diamond cubic Si in Fd-3m, defect pair of a substitutional carbon impurity and a substitutional zinc impurity, charge 0, spin 1, about C3v symmetry, nucleus: Si with 3 Si at 2.35 Å and 1 Zn at 2.55 Å, with the most spin, mean of 3 alike by DD-PBE0 on HSE06 geometries => net spin on the atom (in its Voronoi cell) 0.232 electrons